Simulation summary

[r²SCAN] CsHSeO4 in No. 14: maximum polar LO phonon wavenumber = 2923 cm-1
[r²SCAN] calcium zinc tin oxide Ca2ZnSnO5 in No. 36, 600 K: κL = 2.3 W/mK, lattice thermal conductivity without isotope scattering = 2.3 W/mK, polycrystalline lattice thermal conductivity (100 nm grain size) = 2.1 W/mK, lattice heat diffusivity = 0.73 mm²/s, volumetric heat capacity at constant volume = 3.09 MJ/(m³ K), mode-heat-capacity-weighted average anharmonic linewidth as a percentage of frequency = 5.6
[r²SCAN] indium iridium selenide InIrSe3 in No. 12, 300 K: κ_lat (a axis) = 11 W/mK, κ_lat (b axis) = 9.2 W/mK, lattice thermal conductivity along [001] = 5.3 W/mK
[r2SCAN + spin-orbit coupling] holmium selenide HoSe2 in No. 129, mobile holes (h⁺) (remark: The undoped crystal's own electrons and holes change the coefficient by 10 μV/K or more up to 10²⁰ per cm³ at 300 K, up to 10²¹ at 600 K and up to 10²¹ at 900 K, and the second set's often at heavier doping and lower temperature too. Those values hang on the overlap, and on giving electrons and holes the same relaxation time. r2SCAN can close a real gap): Seebeck coefficient S at T = 600 K and doping concentration 1e+18 cm⁻³ = 1 uV/K, Seebeck coefficient S at T = 600 K and doping concentration 1e+19 cm⁻³ = 1 uV/K, Seebeck coefficient S at T = 600 K and doping concentration 1e+20 cm⁻³ = 1 uV/K, Seebeck coefficient S at T = 600 K and doping concentration 1e+21 cm⁻³ = 0 uV/K